[HSE06] TiSn2O6 (No. 21) (remark: doubtful: it includes the strain energy of another functional's geometry): ΔE_mix vs. P6222 TiO2 and P6222 SnO2 = -17.51 meV atom⁻¹